DFT results

We ran HSE on phosphorus on the oxygen site in corundum-type gallia (remark: not checked against measurements) and found that its highest stable defect charge state is 7 e and its lower end of the stable charge-state range is -1 e.

We ran rev-vdW-DF2//r2SCAN+rVV10 on adsorbed N2H4 on clean AlN(10-10) (adsorbed as the whole molecule, 1.08 per square nanometre) (remark: not checked against measurements) and found that its adsorption energy, defined as E(adsorbate/surface) − E(surface) − E(free adsorbate) is -2.52 eV.

We ran HSE on an O atom (bonded to 1 Si at 1.61 Å and 1 Hf at 1.98 Å with an angle of 171°; 1.0 Å into the amorphous HfO2 from the interface) in a stack of HfO2 on Si(001) (remark: one small model of the interface) and found that its oxygen partial atomic charge (IAO scheme, ground state) is -0.84 e.

When the etch step *Hf + *OH + HF(g) + HF(g) → *Hf-F + HF(g) + H2O(g) (HF turning OH into H2O, with a second HF as the proton's relay) on hydroxylated monoclinic HfO2(-111) with 2.3 terminal OH, 2.3 bridging OH and 2.3 H2O per nm² (surface unit cell of 1.31 nm²) is calculated with HSE06-D3(BJ)//r2SCAN+rVV10 (remark: not checked against measurements; a better way to the gas may need less; the product is barely a minimum), the ΔE_des for both gaseous products is 2.02 eV.